Calculated properties

- LaCuAl₃ (I4mm, No. 107): r2SCAN meta-GGA rms atomic displacement of lanthanum per Cartesian direction at 0 K 0.034 Å, rms atomic displacement of copper per Cartesian direction at 0 K 0.045 Å, rms atomic displacement of aluminum per Cartesian direction at 0 K 0.053 Å
- Zr₂Ru₃Sb₂ (R3m, No. 160): r2SCAN meta-GGA rms atomic displacement of zirconium per Cartesian direction at 0 K 0.033 Å, rms atomic displacement of ruthenium per Cartesian direction at 0 K 0.032 Å, rms atomic displacement of antimony per Cartesian direction at 0 K 0.032 Å
- Na4P3 (Cmcm): r2SCAN meta-GGA rms atomic displacement of sodium per Cartesian direction at 0 K 0.075 Å, rms atomic displacement of phosphorus per Cartesian direction at 0 K 0.058 Å
- Ruddlesden-Popper Ca₃Ti₂O₇: r2SCAN meta-GGA rms atomic displacement of calcium per Cartesian direction at 0 K 0.049 Å, rms atomic displacement of titanium per Cartesian direction at 0 K 0.039 Å, rms atomic displacement of oxygen per Cartesian direction at 0 K 0.058 Å
- KPrSiSe₄ (P2₁, No. 4): r2SCAN+rVV10 rms atomic displacement of potassium per Cartesian direction at 0 K 0.071 Å, rms atomic displacement of praseodymium per Cartesian direction at 0 K 0.039 Å, rms atomic displacement of silicon per Cartesian direction at 0 K 0.049 Å, rms atomic displacement of selenium per Cartesian direction at 0 K 0.047 Å
- Ir₂O₂F₃ (C2/c, No. 15): r2SCAN meta-GGA rms atomic displacement of iridium per Cartesian direction at 0 K 0.025 Å, rms atomic displacement of oxygen per Cartesian direction at 0 K 0.051 Å, rms atomic displacement of fluorine per Cartesian direction at 0 K 0.056 Å
- CaMgIn₄S₈ (R3m, No. 160): r2SCAN meta-GGA rms atomic displacement of calcium per Cartesian direction at 0 K 0.054 Å, rms atomic displacement of magnesium per Cartesian direction at 0 K 0.063 Å, rms atomic displacement of indium per Cartesian direction at 0 K 0.043 Å, rms atomic displacement of sulfur per Cartesian direction at 0 K 0.054 Å
- PdSbTe (P213): r2SCAN meta-GGA rms atomic displacement of palladium per Cartesian direction at 0 K 0.038 Å, rms atomic displacement of antimony per Cartesian direction at 0 K 0.037 Å, rms atomic displacement of tellurium per Cartesian direction at 0 K 0.037 Å